Computed values

Compound; Space group; Case; Functional; Remark; Result
carborundum (SiC); F-43m; substitutional Nb on the Si site at the Si-core 90° Shockley partial, Burgers vector 1/6⟨112⟩, line along ⟨110⟩, glide plane (111), core structure: glide set, with the double-period reconstruction, one defect per 12.3 Å of line; r²SCAN; not checked against measurements; Fermi level above the bulk VBM at which the defect at the core changes between charge states +1 and 0 1.37 eV
AlSb; F-43m; S on Sb's site at the Al core of the 30° Shockley partial, Burgers vector 1/6⟨112⟩, line along ⟨110⟩, glide plane (111), core structure: glide set, with its core atoms paired along the line, one defect per 17.5 Å of line; r²SCAN; not checked against measurements; (+1/-1) transition level above the bulk valence band maximum for the defect in bulk material 1.23 eV
aluminium arsenide (AlAs); F-43m; substitutional Be on the Al site at the Al-core 30° Shockley partial, Burgers vector 1/6⟨112⟩, line along ⟨110⟩, glide plane (111), core structure: glide set, with its core atoms paired along the line, one defect per 16.1 Å of line; r²SCAN; "not checked against measurements; includes the potential of a charged line, which depends on the cell"; Fermi level above the bulk VBM at which the defect at the core changes between charge states +1 and -1 1.30 eV